AgAl4Ni2 (R-3m, rhombohedral) by SOGGA (remark: doubtful: it includes the strain energy of another functional's geometry) => formation enthalpy -0.21 eV per atom
C3H12GaN (R3m, rhombohedral) by rVV10 (remark: without LO-TO splitting) => highest optical phonon frequency at Γ 3046 cm^-1
FeLu3O6 (Cmc2_1, orthorhombic), constrained to the La3FeO6 lattice by PBEsol+DMFT => largest paramagnetic-state d-shell local moment at long times 4.690 Bohr magnetons, largest instantaneous d-shell magnetic moment 4.719 Bohr magnetons
GaPd6Te (P4/mmm, tetragonal) by optB88-vdW => electronic density of states near the Fermi level (within about 0.2 eV) 0.649 states/eV per atom
Ag4C4N4STe3 (Pm, monoclinic), (001) plane strained biaxially by +3% by GGA-PBEsol => theoretical smallest valence-to-conduction band gap at the same k-point 1.544 eV
AuYZn4 (F-43m, cubic) by WC => formation enthalpy -0.27 eV per atom
IrOY3 (R-3c, rhombohedral) by SevenNet-0 (machine-learned potential) => lowest zone-centre optic mode frequency (negative when imaginary) -38.92 cm^-1
Co3MnNi2Pt2 (P-4m2, tetragonal) by GGA-PBEsol => K0 213 GPa
AgBaGa3 (I4mm, tetragonal), shear strain of +1.12% between the [001] and [100] directions by GGA-PBEsol => electronic density of states near the Fermi level (within about 0.2 eV) 0.417 states/eV per atom, energy relative to the unstrained structure 0.325 meV per atom, σ_shear 0.421 GPa
RePd12 (Im-3) by HSE => Poisson's ratio (Voigt–Reuss–Hill average) 0.348, polycrystalline longitudinal sound velocity 4.454 km s⁻¹, isotropic aggregate VS 2.148 km s⁻¹, ΘD (elastic) 288.9 K
Al2Fe3Ga (P4/mmm, tetragonal) by MACE-MPA-0 (machine-learned potential) (remark: without LO-TO splitting) => highest optical phonon frequency at Γ 299 cm^-1
BaO9Sc4Sr2 (R-3m, rhombohedral) by MACE-MPA-0 (machine-learned potential) => lowest zone-centre optic mode frequency (negative when imaginary) -169.9 cm^-1